amorphous SiO2 with 4.1 OH/nm², reaction Ru(tmm)(CO)3 → Ru(tmm)(CO)2* + CO (Ru(tmm)(CO)3 = tricarbonyl(trimethylenemethane)ruthenium) at a full inhibitor layer of tris(dimethylamino)(methyl)silane (bound by SiMe(NMe2)3 + H* → SiC5H15N2* + C2H7N; 1.4 per nm²), cell footprint 1.45 nm², gas pressure set to 10 Pa
functional: transition-state theory on ωB97M-V//r2SCAN+rVV10
remark: not checked against measurements; one patch of a glass that a learned potential made; the slab has a lower form; with estimated vibrations
Arrhenius activation energy of the reaction from the adsorbed state (250 °C): 1.65 eV
log10 of the rate constant of the reaction from the adsorbed state in s⁻¹ (250 °C): -4.0
log10 of the reverse rate constant in s⁻¹ (250 °C): 11.0
log10 of the reaction probability per collision (250 °C): -15.9

bare TiN(100) slab, reaction MoO2Cl2 → MoO2Cl2* (between the inhibitors) at a full inhibitor layer of benzotriazole (bound by benzotriazole → C6H4N3* + ½ H2; 5.0 per nm²), less one molecule per cell,, cell footprint 1.78 nm², gas pressure set to 10 Pa
functional: transition-state theory on r2SCAN+rVV10
remark: not checked against measurements; from a constrained structure, not a true saddle; its electronic state is in doubt; the top may be a constrained point on the way into the layer; with estimated vibrations
Arrhenius activation energy of the reaction from the adsorbed state (400 °C): 0.99 eV
log10 of the prefactor of the reaction from the adsorbed state in s⁻¹ (400 °C): 10.9
log10 of the rate constant of the reaction from the adsorbed state in s⁻¹ (400 °C): 3.5

clean Ru(0001) surface, reaction Hf(NMe2)4 → C8H23HfN4* + H* (by C-H scission; Hf(NMe2)4 = tetrakis(dimethylamido)hafnium) at a full inhibitor layer of thiophene (bound by thiophene → C4H4S*; 2.5 per nm²), less one molecule per cell,, cell footprint 1.57 nm², gas pressure set to 10 Pa
functional: transition-state theory on rev-vdW-DF2//r2SCAN+rVV10
remark: not checked against measurements; with estimated vibrations
Arrhenius activation energy of the reaction from the adsorbed state (250 °C): 0.41 eV
log10 of the rate constant of the reaction from the adsorbed state in s⁻¹ (250 °C): 9.2
log10 of the reverse rate constant in s⁻¹ (250 °C): 5.2
log10 of the reaction probability per collision (250 °C): -2.2

a-Si3N4 with 4.3 NH2/nm² and 4.3 NH/nm², reaction N-H* + HfCl4 → N-HfCl3* + HCl at a full inhibitor layer of HCOOH (bound by HCOOH + NH2* → CHO2* + NH3; 4.3 per nm²), cell footprint 1.16 nm², gas pressure set to 10 Pa
functional: transition-state theory on r2SCAN+rVV10
remark: not checked against measurements; its edge-sharing tetrahedra may be unusually reactive; one patch of a glass that a learned potential made; the slab has a lower form; with estimated vibrations
Arrhenius activation energy of the reaction from the adsorbed state (250 °C): 1.88 eV
log10 of the prefactor of the reaction from the adsorbed state in s⁻¹ (250 °C): 13.1
log10 of the rate constant of the reaction from the adsorbed state in s⁻¹ (250 °C): -5.0
log10 of the reaction probability per collision (250 °C): -6.2